Simulation summary

At the DFT (r2SCAN) level, ordered Mg0.25Zn0.75 (P6_3/mmc, #194) shows an electronic DOS at the Fermi energy of 0.25 per eV per atom.